scalar-relativistic LDA run on isolated neutral Xe–Hg atom pair, lowest-lying state found, unrestricted orbitals (remark: unlike r2SCAN's) finished: number of spin-up minus spin-down electrons with the atoms 0.8 Å apart = 2
HSE06 on r²SCAN geometries run on amorphous InGaZnO4 quenched at 270 K/ps, In atom (bonded to 5 O at 2.03 to 2.24 Å), no defects, quench #8 (remark: such values missed their lab check, which had only other elements; a learned potential made the glass) finished: QCC C_Q for In-115 = -326 MHz
detailed balance with unit sticking on optB88-vdW//rev-vdW-DF2 run on Ru(dmbd)(CO)3 adsorbed on Ru(10-11), dmbd: 2,3-dimethylbutadiene (remark: the same calculation in rev-vdW-DF2 missed its lab check on binding energies; some starts fell apart, so it may be short-lived) finished: log10(kd/s⁻¹) for desorption at 200 °C = -24.6, log10(kd/s⁻¹) for desorption at 300 °C = -16.7, log10(kd/s⁻¹) for desorption at 400 °C = -11.2
DFT-r2SCAN run on non-crystalline In–Ga–Zn oxide with [In]:[Ga]:[Zn] = 1:1:2, O atom (bonded to 1 Ga and 2 Zn; 3.32 Å from the defect) at an O vacancy (charge +2; the missing O was bonded to 1 Ga and 2 Zn; nearest metals Zn at 2.4 Å, Zn at 2.5 Å, Ga at 3.0 Å, Zn at 3.6 Å and Zn at 3.6 Å) (remark: not checked against measurements; a learned potential made the glass; without the cell's charged background, about 0.2 eV higher per unit of positive charge; with the core hole its sign may differ) finished: initial-state oxygen 1s core-electron binding energy minus its mean value in the film without defects = 0.45 eV, ΔEB(O 1s, initial state) with respect to the same site in the defect-free cell = 0.40 eV